First-principles data

compound & system & theory & remark & isotropic ¹H hyperfine coupling [MHz] & principal ¹H hyperfine value (smallest in size) [MHz] & principal ¹H hyperfine value (middle in size) [MHz] & principal ¹H hyperfine value (largest in size) [MHz] \\
\hline
low-density non-crystalline InGaZnO₄ (mass density 5.53 g/cm³) & H atom (neighbours Zn at 1.79 Å (which has 4 O), In at 2.43 Å (5 O); nearest O at 2.14 and 2.25 Å) with the most spin in its sphere at interstitial H (charge 0; as H on metal; nearest metals Zn at 1.8 Å, In at 2.4 Å, Zn at 2.5 Å, In at 2.9 Å and Ga at 3.2 Å) & HSE06 on r2SCAN geometries & a learned potential made the glass; this form is never the stable one in HSE06 & 1041 & 1035 & 1042 & 1045 \\